We ran ωB97M-V/C-PCM//B3LYP-D4 on the O-O-bond-conserving cleavage of the Si-N bond of Si(NHSiH3)2(NH2)-NH2 by anionic HO2⁻ in water (cluster model of silicon nitride) (3 added explicit waters, c(etchant) = 1 mol/L, along the associative path) (remark: this method missed its lab check; ωB97M-V's Si-N barriers are far below those from measured etch rates) and found that its ΔG‡ at 25 °C (maximum rise in G from the reactants or any prior minimum) is 42.3 kJ mol⁻¹ and its base-10 logarithm of the per-bond Eyring rate in s⁻¹ at 25 °C and an etchant concentration of 1 mol L⁻¹ is 5.4.

When the etch step (*Si)SiI3 + I(g) → *Si• + SiI4(g) (I• breaking the last Si-Si back bond; once the site has reacted with 2 HI) on Si(111), with one H on each top Si atom (1.15 nm² cell) is calculated with HSE06-D3(BJ)//r²SCAN+rVV10 (remark: this method missed its lab check on barriers; its electronic state is in doubt; other bonds change too; semilocal DFT tends to lower or remove radicals' barriers; the path was followed in a higher electronic state), the activation barrier relative to the adsorbed state is 1.31 eV and the reverse activation barrier relative to the adsorbed products is 2.54 eV.

When a polar orthorhombic Hf0.5Zr0.5O2(001) thin film (space group Pca2_1) with silicon-terminated CoSi2(001) top and bottom electrodes shorted together (8 cation planes thick, ordered alloy, fluorite-type CoSi2 strained to fit the film, abrupt single-domain model, polarization counted from cubic fluorite, with 1/2 F added for each outermost cation at its top interface, at the top electrode) is calculated with PBEsol with a finer k-mesh on r²SCAN+rVV10 geometries (remark: the same calculation in r2SCAN+rVV10 missed its lab check; the electrode is strained by up to 5.1%; an electrode reconstructed; includes any change in the interface's bonding), the ΔΦB for electrons (P away from electrode − P toward electrode) is -0.01 eV.

We ran hybrid DFT (HSE06) on S on C's site next to interstitial O in 4H-SiC (space group P63mc) (4H polytype, charge +1, spin 1/2, on the quasi-cubic site of C, about C1 symmetry, nucleus: C with 4 Si at 1.86 to 1.90 Å, 2.73 Å from the atom with the most spin) (remark: this charge is never the stable one) and found that its principal ¹³C hyperfine coupling constant of smallest magnitude is 25.4 MHz, its middle principal component of the carbon-13 HFC tensor (ordered by magnitude) is 25.7 MHz, its ¹³C hyperfine principal value Azz (largest in magnitude) is 42.6 MHz and its core spin-polarisation contribution to the ¹³C Fermi contact term is -5.51 MHz.

When CHOH on Rh(111) + 2.5 Me-amd/nm² precoverage (1.57 nm² cell, Me-amd: N,N'-dimethylacetamidinate) is calculated with rev-vdW-DF2, the minimum adsorbate–surface C–Rh distance is 2.04 Å, the intra-adsorbate C–H bond length is 1.11 Å, the intra-adsorbate C–O bond length is 1.38 Å and the intra-adsorbate O–H bond length is 0.99 Å.

When a defect pair of a Sc-for-Hf substitution and a Ta-for-Hf substitution (Sc_Hf–Ta_Hf) in ordered Hf0.5Zr0.5O2 (space group Pc) (polar orthorhombic phase, Hf and Zr in alternate (001) planes, charge -1, spin 1/2, about C1 symmetry, nucleus: Ta with 7 O at 2.04 to 2.28 Å, part of the defect and with the most spin) is calculated with DD-PBE0 on HSE06 geometries (remark: transition-metal guests' couplings missed their lab check; the orbital term is left out, and may be large; the isotropic part lacks core polarization), the tantalum-181 axial hyperfine constant (A∥ − a)/2 is -75.2 MHz.

We ran RPBE on substitutional Mg on the Al sublattice at the (211) twin boundary in θ-CuAl2 (Γ = 1/0.74 atoms/nm²) (remark: not checked against measurements) and found that its energy change on moving the solute from a substitutional site in bulk CuAl2 to the most stable segregation site is -0.29 eV.

When an O atom (bonded to 2 Si at 1.62 Å with an angle of 128°; 3.6 Å from the defect's centre; 2.8 Å into the amorphous SiO2 from the interface) at a Si dangling bond (backed by three Si, a model of the Pb1 centre) with Al in place of the Si (charge 0; 0.8 Å into the Si from the interface) in a stack of SiO2/Si(001) stack is calculated with PBEsol ΔSCF on HSE06 geometries (remark: atoms' shifts narrowly missed their lab check; one small model of the interface), the O 1s chemical shift from the average binding energy in the bulk-like region of the amorphous SiO2 in the absence of the defect is -0.19 eV, the ΔE_init(O 1s) relative to the mean binding energy inside defect-free a-SiO2 is 0.08 eV and the final-state contribution to the O 1s core-level shift relative to the mean line inside defect-free amorphous SiO2 is -0.27 eV.

When the reaction SiH3Cl* → SiH2Cl* + H* on Si-terminated MnP-type RhSi(011) (axes b < a < c) precovered with 8.8 Cl per nm² (1.58 nm² cell) is calculated with r²SCAN+rVV10//rev-vdW-DF2 (remark: the same calculation in rev-vdW-DF2 missed its lab check on clean surfaces' barriers; the layer rearranges into a higher form than its reference, and a lower one may exist; an adsorbed state may be short-lived), the ETS − E(separately adsorbed products) is 1.54 eV.

When an N atom (bonded to 3 Si at 1.66 to 1.83 Å; 3.4 Å from the defect's centre; 2.5 Å into the amorphous Si3N4 from the interface) at an N vacancy (charge +1; 3.2 Å into the amorphous Si3N4 from the interface) in a stack of Si3N4 on Si(001) is calculated with hybrid DFT (HSE06) (remark: one small model of the interface), the IAO partial charge on N in the ground state is -1.08 e.

When CH3NCH on η2-CuAl(001), Al/Cu termination, axes chosen so that b < c < a is calculated with rev-vdW-DF2 (remark: this method missed its lab check), the reaction energy to form it from the gases CH4, NH3 and H2 is 1.60 eV.

When a shorted capacitor of polar (Pca21) Hf0.5Zr0.5O2 (001) between Ti-ended TiN(111) electrodes (8 cation planes thick, ordered alloy, rock-salt TiN strained to fit the film, abrupt single-domain model, polarization counted from cubic fluorite, with Nb in place of all the outermost cations and 1/2 O added for each outermost cation at its top interface, at the bottom electrode) is calculated with spin-polarized r²SCAN+rVV10 on geometries relaxed without spin (remark: the same calculation in r2SCAN+rVV10 missed its lab check; includes any change in the interface's bonding), the ΔΦB for electrons (P away from electrode − P toward electrode) is 0.61 eV.